First-principles data

* Ag4GeHg2S8Si (space group Pm): WC (remark: doubtful: it includes the strain energy of another functional's geometry) energy of mixing ΔE_mix (reference states: Ag2HgSiS4 and Ag2HgGeS4, both in space group Pmn21) 0.390 meV per atom